Relaxed structures from a DFT study of Ni on Al's site at the threading mixed (a+c) dislocation in AlN (P63mc)

They can include metastable forms and reference structures, such as a clean host or a free molecule. Learned potentials proposed many of the starting structures, and made any amorphous part.

The defect in the dipole's cell (Al335N336Ni, net moment 1 μB), relaxed in r2SCAN:
672
Lattice="18.421 -18.8895 1.8583 18.7425 18.8895 -2.6399 0 0 9.9566" pbc="T T T"
N 13.546 11.79 -1.686
N 21.323 8.979 -1.507
N 16.709 11.738 -1.468
N 22.896 11.653 -1.538
Al 27.547 7.191 -1.379
N 19.833 11.694 -1.421
N 15.297 14.498 -1.37
Al 25.954 9.842 -1.252
N 18.461 14.415 -1.255
N 21.551 14.374 -1.284
Al 13.502 9.942 -1.137
Al 26.141 4.591 -0.963
Al 15.118 7.202 -0.986
Al 24.462 7.206 -1.035
Al 22.884 9.87 -0.982
Al 24.465 12.517 -1.015
N 17.296 17.147 -0.988
N 20.38 17.095 -0.991
Al 18.271 7.211 -0.866
Al 21.384 7.199 -0.882
Al 16.66 9.917 -0.932
Al 19.793 9.893 -0.879
Al 15.141 12.652 -0.932
Al 16.848 4.513 -0.78
Al 23.077 4.517 -0.798
Al 18.301 12.598 -0.795
Al 21.407 12.568 -0.82
Al 34.516 0.993 -0.69
Al 31.517 1.184 -0.662
Al 27.923 2.035 -0.676
Al 19.98 4.516 -0.741
Al 18.694 1.817 -0.556
Al 21.786 1.818 -0.564
Al 24.875 1.854 -0.615
Al 16.947 15.329 -0.614
Al 20.061 15.282 -0.586
Al 29.599 -0.476 -0.487
N 31.706 4.712 -0.532
Al 23.6 -0.877 -0.342
Al 26.675 -0.788 -0.335
Al 18.893 18.009 -0.299
Al 33.244 3.741 -0.211
Al 25.466 -3.559 -0.076
Al 9.441 0.454 -0.071
N 30.391 -4.28 0.009
Al 6.548 0.78 0.047
Al 3.491 0.869 0.044
N 7.088 4.416 -0.021
Al 27.197 -6.239 0.209
Al 13.182 -3.683 0.233
Al 28.658 -3.447 0.152
N 8.835 7.102 0.309
Al 5.418 3.54 0.374
Ni 30.445 2.965 0.493
N 10.374 4.272 0.485
N 27.457 7.223 0.5
N 10.41 9.92 0.474
Al 30.361 -6.127 0.568
N 8.716 -4.673 0.631
Al 8.614 3.434 0.598
N 25.904 9.875 0.631
Al 11.77 -6.376 0.703
Al 7.19 6.209 0.698
N 11.969 7.116 0.666
N 7.178 -7.288 0.801
N 29.148 4.542 0.82
N 13.524 9.944 0.78
N 32.628 -1.602 0.901
N 26.067 4.558 0.912
N 15.133 7.19 0.927
N 24.436 7.205 0.855
N 22.859 9.885 0.91
N 24.413 12.558 0.872
Al 10.269 -9.027 0.985
Al 10.271 -3.882 0.995
N 13.686 4.41 0.976
Al 10.363 6.124 1.05
Al 29.042 6.431 0.959
N 18.279 7.205 1.038
N 21.379 7.197 1.014
N 16.669 9.92 0.975
N 19.786 9.901 1.02
N 15.158 12.665 0.978
Al 32.223 -3.423 1.097
N 16.866 4.493 1.128
N 23.063 4.504 1.097
Al 27.477 8.998 1.054
N 18.288 12.615 1.108
N 21.374 12.593 1.077
Al 8.748 -6.42 1.206
N 5.818 -4.58 1.166
N 34.525 1.025 1.215
N 27.859 1.896 1.195
N 19.989 4.503 1.16
Al 11.94 8.973 1.21
N 31.493 1.302 1.257
N 12.507 1.61 1.336
N 15.615 1.761 1.327
N 18.712 1.799 1.347
N 21.798 1.8 1.337
N 24.867 1.822 1.292
N 20.012 15.316 1.315
N 16.907 15.351 1.29
N 29.549 -0.542 1.388
Al 13.561 6.257 1.431
Al 26.002 6.342 1.378
Al 24.417 8.984 1.4
Al 13.521 11.782 1.375
N 7.791 -1.971 1.495
Al 27.57 3.669 1.506
Al 15.081 9.02 1.473
N 4.719 -1.839 1.597
N 11.323 -1.33 1.634
N 14.36 -0.995 1.64
N 17.448 -0.92 1.581
N 20.534 -0.91 1.557
N 23.614 -0.902 1.558
N 26.666 -0.851 1.564
Al 34.255 -0.805 1.578
Al 12.169 3.437 1.551
Al 16.723 6.313 1.615
Al 22.942 6.304 1.584
Al 18.227 9.01 1.597
Al 21.339 8.988 1.575
Al 16.695 11.722 1.601
Al 22.912 11.651 1.55
N 18.845 18.048 1.6
N 22.307 -14.387 1.692
N 19.172 -14.342 1.687
Al 7.38 -3.752 1.726
Al 15.331 3.581 1.732
Al 24.624 3.635 1.713
N 33.296 3.803 1.663
Al 19.85 6.309 1.66
Al 19.83 11.684 1.657
Al 15.263 14.45 1.691
N 16.075 -14.284 1.804
N 20.916 -11.689 1.849
N 19.251 -3.618 1.764
N 22.353 -3.622 1.756
N 25.486 -3.599 1.833
Al 31.317 -0.536 1.782
N 9.414 0.484 1.791
Al 18.463 3.612 1.799
Al 21.562 3.61 1.79
Al 18.438 14.388 1.818
Al 21.537 14.355 1.798
Al 18.841 -17.976 1.913
N 17.808 -11.651 1.923
N 24.073 -11.735 1.925
N 19.421 -8.996 1.94
N 22.546 -9.021 1.932
N 20.941 -6.32 1.879
N 24.069 -6.323 1.931
N 16.18 -3.635 1.865
N 6.557 0.817 1.937
N 3.51 0.895 1.943
Al 29.523 1.328 1.906
N 17.842 -6.312 1.953
Al 4.387 -3.648 1.976
Al 14.134 0.833 2.018
Al 17.206 0.896 2.007
Al 20.29 0.903 2.003
Al 23.373 0.914 1.985
Al 26.441 0.966 1.967
Al 33.078 1.995 1.966
N 30.069 4.107 2.034
N 16.329 -8.985 2.097
N 25.696 -9.025 2.066
N 27.224 -6.257 2.121
N 13.156 -3.757 2.099
N 28.674 -3.469 2.054
Al 17.273 17.112 2.084
Al 20.353 17.07 2.084
Al 17.605 -15.252 2.234
Al 20.706 -15.294 2.182
N 14.72 -11.611 2.159
N 14.778 -6.339 2.172
Al 19.026 -1.806 2.224
Al 22.11 -1.805 2.212
Al 25.197 -1.776 2.24
Al 11.174 0.522 2.18
Al 15.954 -1.825 2.289
Al 28.294 -1.632 2.253
Al 9.488 -1.492 2.333
Al 6.338 -1.019 2.272
Al 3.233 -0.926 2.32
N 5.44 3.574 2.281
Al 19.349 -12.584 2.411
Al 22.461 -12.617 2.407
N 13.257 -8.964 2.42
Al 20.821 -4.511 2.388
Al 23.942 -4.502 2.425
Al 12.904 -1.967 2.395
Al 20.975 -9.906 2.496
Al 19.404 -7.205 2.516
Al 22.508 -7.214 2.5
N 30.41 -6.134 2.491
Al 17.745 -4.51 2.453
N 8.625 3.436 2.486
Al 31.794 4.656 2.47
Al 16.272 -12.544 2.556
N 11.685 -11.57 2.634
Al 17.887 -9.886 2.583
Al 24.103 -9.93 2.555
Al 25.652 -7.194 2.617
N 11.713 -6.337 2.581
Al 14.722 -4.551 2.648
Al 27.124 -4.412 2.583
Al 8.189 1.593 2.645
Al 5.106 1.743 2.643
Al 2.026 1.802 2.632
N 7.22 6.228 2.608
Al 16.342 -7.209 2.674
Al 14.823 -9.865 2.832
Al 27.247 -9.945 2.76
N 10.144 -3.656 2.765
N 28.922 6.472 2.816
Al 13.234 -12.51 2.922
N 10.2 -8.986 2.863
Al 28.803 -7.118 2.883
N 27.41 9.007 2.942
Al 13.296 -7.204 2.995
N 32.168 -3.442 2.978
Al 7.091 4.377 3.041
N 10.42 6.127 2.973
N 8.686 -6.358 3.084
Al 11.704 -4.549 3.099
Al 30.431 -4.299 3.093
N 11.975 8.961 3.128
Al 11.787 -9.841 3.251
N 27.483 3.672 3.341
N 13.589 6.243 3.342
N 25.94 6.319 3.271
N 24.373 8.971 3.291
N 13.546 11.789 3.292
N 12.149 3.45 3.443
Al 28.963 4.742 3.449
Al 8.806 7.09 3.369
N 15.097 9.018 3.384
N 22.892 11.657 3.441
Al 10.261 -7.241 3.452
N 34.209 -0.774 3.472
N 16.718 6.299 3.521
N 22.897 6.281 3.48
N 18.225 9.008 3.501
N 21.317 8.981 3.471
Al 10.382 9.914 3.536
N 16.709 11.738 3.51
N 7.279 -3.664 3.592
N 31.266 -0.553 3.65
N 15.31 3.561 3.639
N 24.561 3.6 3.611
Al 10.426 4.301 3.573
N 19.825 6.292 3.561
Al 27.47 7.29 3.641
N 19.831 11.695 3.557
N 15.297 14.496 3.607
N 18.43 3.587 3.703
N 21.516 3.579 3.691
Al 11.951 7.127 3.726
Al 25.932 9.873 3.731
N 18.461 14.415 3.723
N 21.55 14.376 3.694
N 18.858 -17.95 3.814
Al 8.834 -4.621 3.75
N 29.598 1.45 3.824
N 33.046 2.026 3.838
Al 13.501 9.942 3.842
Al 7.222 -7.26 3.896
N 4.32 -3.602 3.868
N 14.109 0.8 3.914
N 17.173 0.864 3.907
N 20.254 0.872 3.905
N 23.345 0.88 3.887
N 26.461 0.961 3.869
Al 24.436 7.215 3.943
Al 32.622 -1.67 3.979
Al 13.663 4.453 4.037
Al 26.064 4.588 4.048
Al 15.117 7.202 3.993
Al 16.659 9.917 4.046
Al 22.875 9.876 3.998
Al 24.457 12.528 3.965
Al 15.141 12.651 4.046
N 17.295 17.145 3.988
N 20.379 17.095 3.987
N 20.726 -15.267 4.086
N 17.625 -15.221 4.131
N 18.988 -1.837 4.123
N 22.077 -1.834 4.114
N 25.175 -1.8 4.141
N 28.27 -1.657 4.143
N 11.157 0.554 4.055
Al 18.267 7.212 4.112
Al 21.374 7.202 4.097
Al 19.789 9.894 4.099
N 15.915 -1.862 4.185
N 9.429 -1.382 4.236
N 6.28 -0.964 4.176
N 3.179 -0.881 4.221
Al 16.844 4.514 4.199
Al 19.968 4.517 4.239
Al 23.041 4.523 4.19
Al 18.299 12.598 4.184
Al 21.403 12.571 4.159
N 19.355 -12.561 4.308
N 22.476 -12.592 4.31
Al 5.83 -4.598 4.263
N 17.706 -4.534 4.348
N 20.795 -4.53 4.289
N 23.931 -4.518 4.333
N 12.885 -2.02 4.275
Al 34.507 0.972 4.294
Al 31.463 1.199 4.308
Al 27.908 2.082 4.308
N 16.273 -12.506 4.444
N 20.974 -9.895 4.396
N 19.383 -7.209 4.412
N 22.503 -7.218 4.404
Al 12.507 1.675 4.406
Al 15.599 1.792 4.402
Al 18.692 1.817 4.423
Al 21.781 1.818 4.415
Al 24.86 1.854 4.371
N 31.749 4.61 4.392
Al 16.946 15.329 4.364
Al 20.06 15.283 4.392
Al 17.378 -17.038 4.526
N 17.872 -9.872 4.476
N 24.116 -9.922 4.464
N 25.665 -7.202 4.53
N 14.663 -4.582 4.532
N 27.129 -4.434 4.5
Al 29.568 -0.438 4.527
N 8.14 1.656 4.537
N 1.983 1.844 4.531
N 5.066 1.79 4.542
N 16.304 -7.214 4.563
Al 7.737 -2.041 4.595
Al 20.514 -0.892 4.634
Al 23.597 -0.88 4.637
Al 26.665 -0.799 4.648
N 27.276 -9.953 4.677
N 14.794 -9.851 4.719
Al 4.688 -1.869 4.673
Al 11.293 -1.211 4.729
Al 14.346 -0.953 4.716
Al 17.432 -0.896 4.659
Al 33.347 3.71 4.696
Al 18.892 18.009 4.679
Al 19.214 -14.373 4.764
Al 22.328 -14.416 4.764
N 13.213 -12.44 4.805
N 28.835 -7.134 4.802
Al 19.239 -3.6 4.842
Al 22.334 -3.602 4.83
Al 16.153 -14.304 4.881
Al 20.932 -11.701 4.926
N 13.241 -7.222 4.878
Al 16.18 -3.608 4.95
Al 25.464 -3.562 4.906
Al 9.441 0.454 4.905
Al 17.847 -11.665 5.004
Al 24.068 -11.747 4.993
Al 19.435 -8.994 5.02
Al 22.541 -9.018 5.006
Al 17.851 -6.298 5.036
Al 20.935 -6.308 4.957
Al 24.053 -6.306 5.004
N 11.62 -4.625 4.968
N 30.391 -4.284 4.986
Al 6.548 0.779 5.025
Al 3.49 0.868 5.022
N 7.09 4.416 4.957
N 11.735 -9.842 5.129
Al 25.676 -9.024 5.133
Al 28.661 -3.445 5.133
Al 16.364 -8.98 5.186
Al 27.197 -6.238 5.189
Al 13.183 -3.68 5.21
Al 14.799 -11.627 5.254
N 10.202 -7.264 5.331
Al 14.804 -6.317 5.266
N 28.959 4.703 5.289
N 8.836 7.103 5.287
Al 5.42 3.54 5.352
Al 13.314 -8.97 5.516
Al 30.361 -6.128 5.547
Al 30.499 3.85 5.52
N 10.374 4.272 5.463
N 27.459 7.265 5.52
N 10.41 9.922 5.453
N 8.715 -4.659 5.612
Al 8.615 3.434 5.576
N 11.969 7.117 5.644
N 25.905 9.884 5.617
Al 11.78 -11.574 5.749
Al 11.769 -6.364 5.681
Al 7.192 6.209 5.676
N 7.167 -7.266 5.779
N 24.43 7.209 5.828
N 13.525 9.944 5.759
N 32.629 -1.609 5.882
N 26.116 4.558 5.935
Al 29.045 6.415 5.91
N 15.133 7.19 5.906
N 22.857 9.886 5.889
N 24.412 12.561 5.853
Al 10.25 -9.001 5.957
Al 10.271 -3.869 5.977
N 13.687 4.41 5.955
Al 10.363 6.125 6.029
N 18.28 7.204 6.016
N 21.38 7.197 5.993
N 16.67 9.919 5.954
N 19.786 9.901 5.999
N 15.16 12.664 5.956
N 5.815 -4.572 6.145
Al 32.226 -3.425 6.078
N 16.867 4.493 6.107
N 19.993 4.502 6.14
N 23.073 4.506 6.083
Al 27.483 9.023 6.054
N 18.288 12.616 6.087
N 21.374 12.594 6.056
Al 8.741 -6.405 6.185
N 34.527 1.016 6.193
N 31.505 1.301 6.187
N 27.982 2.029 6.201
Al 11.94 8.973 6.189
N 12.508 1.61 6.314
N 15.616 1.761 6.306
N 18.716 1.799 6.325
N 21.809 1.801 6.315
N 24.895 1.828 6.263
N 20.012 15.317 6.294
N 16.907 15.353 6.27
N 17.332 -16.999 6.422
N 29.539 -0.468 6.388
Al 13.561 6.257 6.409
Al 25.999 6.357 6.354
Al 24.416 8.987 6.379
Al 13.521 11.782 6.353
N 7.789 -1.965 6.475
N 20.536 -0.91 6.535
N 23.618 -0.898 6.536
N 26.677 -0.821 6.534
Al 12.17 3.437 6.53
Al 27.743 3.831 6.548
Al 15.081 9.02 6.452
Al 22.911 11.653 6.53
N 4.718 -1.836 6.575
N 11.321 -1.332 6.612
N 14.359 -0.996 6.619
N 17.449 -0.92 6.56
Al 34.254 -0.808 6.56
N 33.357 3.787 6.575
Al 16.723 6.312 6.594
Al 19.852 6.309 6.64
Al 22.945 6.307 6.568
Al 18.228 9.009 6.576
Al 21.339 8.988 6.554
Al 16.696 11.721 6.58
Al 19.83 11.685 6.636
N 18.849 18.05 6.579
N 22.311 -14.387 6.669
N 19.186 -14.342 6.662
Al 7.377 -3.745 6.706
N 19.251 -3.617 6.743
N 22.354 -3.618 6.735
Al 31.308 -0.522 6.736
Al 15.333 3.581 6.711
Al 24.654 3.637 6.685
Al 15.266 14.446 6.67
N 16.122 -14.273 6.763
N 20.921 -11.688 6.827
N 16.181 -3.635 6.843
N 25.49 -3.584 6.814
N 9.415 0.486 6.769
Al 18.466 3.612 6.778
Al 21.572 3.61 6.771
Al 18.438 14.389 6.796
Al 21.537 14.355 6.777
Al 18.838 -17.98 6.891
N 24.075 -11.734 6.903
N 17.818 -11.65 6.898
N 19.425 -8.995 6.918
N 22.548 -9.019 6.91
N 17.843 -6.313 6.932
N 20.942 -6.319 6.858
N 24.072 -6.317 6.91
N 6.557 0.819 6.915
N 3.51 0.896 6.921
Al 26.521 1.019 6.903
Al 33.072 1.998 6.925
N 25.697 -9.022 7.045
Al 4.384 -3.643 6.955
N 28.68 -3.451 7.03
Al 14.135 0.833 6.997
Al 17.209 0.896 6.985
Al 20.298 0.905 6.981
Al 23.397 0.921 6.962
Al 29.709 1.572 6.977
N 14.743 -11.627 7.141
N 16.333 -8.988 7.076
N 27.226 -6.25 7.099
N 13.157 -3.758 7.077
Al 17.278 17.116 7.064
Al 20.354 17.071 7.063
Al 17.631 -15.256 7.21
Al 20.714 -15.295 7.161
N 14.781 -6.34 7.15
Al 19.028 -1.805 7.202
Al 22.115 -1.8 7.19
Al 25.21 -1.752 7.216
Al 28.306 -1.598 7.217
Al 11.175 0.522 7.158
Al 15.955 -1.826 7.267
Al 9.484 -1.482 7.31
Al 6.336 -1.016 7.252
Al 3.232 -0.924 7.299
N 5.442 3.575 7.26
N 30.424 3.563 7.281
Al 19.358 -12.584 7.388
Al 22.464 -12.616 7.385
N 13.267 -8.968 7.398
Al 17.746 -4.511 7.432
Al 20.823 -4.509 7.367
Al 23.947 -4.494 7.402
Al 12.903 -1.968 7.375
Al 16.299 -12.547 7.541
Al 20.978 -9.905 7.474
Al 24.104 -9.928 7.534
Al 19.406 -7.204 7.494
Al 22.511 -7.211 7.478
N 30.41 -6.131 7.47
N 8.626 3.437 7.465
N 11.723 -11.581 7.617
Al 17.892 -9.886 7.561
Al 25.654 -7.19 7.595
N 11.719 -6.34 7.56
Al 14.723 -4.552 7.627
Al 27.129 -4.399 7.558
Al 8.189 1.594 7.624
Al 5.106 1.745 7.621
Al 2.026 1.803 7.61
Al 31.95 4.57 7.601
N 7.221 6.229 7.586
Al 27.248 -9.944 7.739
Al 16.343 -7.211 7.653
N 10.147 -3.66 7.749
Al 14.829 -9.873 7.81
N 10.209 -8.989 7.837
N 29.025 6.247 7.809
Al 13.268 -12.527 7.879
Al 28.804 -7.116 7.861
N 27.448 8.953 7.933
Al 13.3 -7.208 7.973
N 32.173 -3.446 7.959
Al 7.092 4.377 8.019
N 10.42 6.127 7.951
N 8.69 -6.36 8.063
Al 11.707 -4.553 8.078
Al 30.431 -4.294 8.07
N 11.975 8.962 8.106
Al 11.797 -9.849 8.226
N 25.96 6.311 8.232
N 13.59 6.243 8.32
Al 8.806 7.09 8.347
N 24.383 8.961 8.266
Al 10.267 -7.244 8.428
N 12.149 3.45 8.421
N 15.098 9.018 8.363
N 34.219 -0.767 8.455
N 27.728 3.763 8.475
N 16.721 6.299 8.499
N 19.832 6.292 8.54
N 22.914 6.28 8.462
N 18.227 9.008 8.479
Al 10.383 9.914 8.514
N 7.28 -3.663 8.573
N 31.296 -0.554 8.611
N 15.312 3.561 8.618
N 24.621 3.598 8.574
Al 10.427 4.301 8.552
Al 29.469 4.509 8.647
Al 8.834 -4.623 8.727
N 18.437 3.588 8.682
N 21.537 3.581 8.67
Al 11.952 7.127 8.704
N 18.86 -17.953 8.791
N 4.32 -3.6 8.847
N 26.465 0.973 8.803
N 33.064 2.051 8.809
Al 7.221 -7.253 8.878
Al 32.639 -1.677 8.946
N 14.109 0.799 8.892
N 17.174 0.864 8.885
N 20.257 0.874 8.882
N 23.352 0.886 8.864
N 29.622 1.397 8.9
N 11.158 0.553 9.033
Al 13.664 4.453 9.016
N 20.732 -15.267 9.065
N 17.644 -15.225 9.107
N 18.989 -1.836 9.102
N 22.08 -1.831 9.092
N 25.182 -1.79 9.119
N 28.269 -1.662 9.114
Al 5.83 -4.596 9.242
N 15.915 -1.864 9.164
N 9.428 -1.379 9.213
N 6.28 -0.963 9.154
N 3.179 -0.879 9.2
N 19.36 -12.561 9.286
N 22.478 -12.592 9.289
N 17.705 -4.536 9.326
N 20.796 -4.529 9.267
N 23.933 -4.514 9.31
N 12.884 -2.023 9.254
N 16.288 -12.518 9.429
N 20.975 -9.894 9.374
N 24.117 -9.921 9.442
N 19.383 -7.209 9.391
N 22.504 -7.217 9.382
Al 12.508 1.675 9.384
Al 15.599 1.791 9.38
Al 17.379 -17.04 9.502
N 17.873 -9.875 9.454
N 16.302 -7.22 9.542
N 25.665 -7.202 9.508
N 14.662 -4.587 9.512
N 27.129 -4.434 9.476
N 8.141 1.657 9.516
N 1.985 1.845 9.508
N 5.067 1.791 9.52
Al 7.738 -2.04 9.573
Al 17.432 -0.897 9.637
Al 20.515 -0.892 9.612
Al 19.22 -14.373 9.745
Al 22.33 -14.415 9.743
N 13.237 -12.53 9.749
N 27.276 -9.953 9.656
N 14.793 -9.871 9.695
Al 4.688 -1.867 9.652
Al 11.292 -1.212 9.707
Al 14.345 -0.954 9.694
N 28.836 -7.133 9.78
Al 19.238 -3.6 9.82
Al 22.335 -3.601 9.808
Al 16.171 -14.318 9.866
Al 20.934 -11.701 9.905
N 13.24 -7.238 9.857
Al 20.935 -6.307 9.935
N 11.623 -4.636 9.947
Al 16.179 -3.61 9.928
Al 17.851 -11.666 9.987
Al 24.069 -11.747 9.971
Al 19.435 -8.994 9.999
Al 22.542 -9.018 9.984
Al 17.849 -6.301 10.014
Al 24.053 -6.304 9.981
N 11.744 -9.892 10.106
Al 25.677 -9.023 10.111
Al 14.796 -11.653 10.227
Al 16.361 -8.989 10.163
Al 14.801 -6.324 10.245
N 10.208 -7.287 10.308
Al 13.312 -8.99 10.494
Al 11.809 -11.643 10.712
N 17.341 -16.994 11.397
